Ge12 Pd3 Zr25 (I4/mcm), interstitial N atom / DFT-r2SCAN / N binding energy (one added atom): 2.05 eV / volume occupied by a single inserted N atom: 13.1 Å3 / Δμ<sub>tot</sub> of the cell upon incorporation of a single N atom: -1.69 μB